According to HSE06, as a correction to r2SCAN+rVV10, the triclinic ordered Sb<sub>2</sub>Se<sub>0.75</sub>S<sub>2.25</sub> (001) surface (P-1) has an ionisation energy by HSE06 at the most stable face of 5.52 eV and an electron affinity by HSE06 of 3.89 eV.
At the HSE06, as a correction to r2SCAN+rVV10 level, the (100) surface of Y3Ge6N11 (P4bm) (remark: a learned potential puts a cut that couldn't be used 0.32 J/m² lower; the crystal distorts in a learned potential) shows an ionisation energy by HSE06 at the most stable face of 5.03 eV and an electron affinity by HSE06 of 0.96 eV.
According to HSE06, as a correction to r2SCAN+rVV10, the monoclinic FInO<sub>3</sub>Te (100) surface (P2<sub>1</sub>/c) has an ionisation energy by HSE06 at the most stable face of 7.35 eV and an electron affinity by HSE06 of 2.50 eV.
At the HSE06, as a correction to r2SCAN+rVV10 level, the (001) surface of As2S3 (P-1) shows an ionisation energy by HSE06 at the most stable face of 5.84 eV and an electron affinity by HSE06 of 3.35 eV.
At the HSE06, as a correction to r2SCAN+rVV10 level, the (10-10) surface of La3AgSiS7 (P63) shows an ionisation energy by HSE06 at the most stable face of 6.25 eV and an electron affinity by HSE06 of 3.48 eV.
At the HSE06, as a correction to r2SCAN+rVV10 level, the monoclinic BaGe<sub>7</sub>N<sub>10</sub> (010) surface (Pc) (remark: a learned potential puts a cut that couldn't be used 0.27 J/m² lower) shows an ionisation energy by HSE06 at the most stable face of 6.52 eV and an electron affinity by HSE06 of 2.65 eV.
At the HSE06, as a correction to r2SCAN+rVV10 level, the tetragonal In<sub>2</sub>SnTe (110) surface (I-42d) shows an ionisation energy by HSE06 at the most stable face of 4.72 eV and an electron affinity by HSE06 of 4.18 eV.
According to HSE06, as a correction to r2SCAN+rVV10, the (010) surface of AgCdAlTe3 (Cc) has an ionisation energy by HSE06 at the most stable face of 5.48 eV and an electron affinity by HSE06 of 3.65 eV.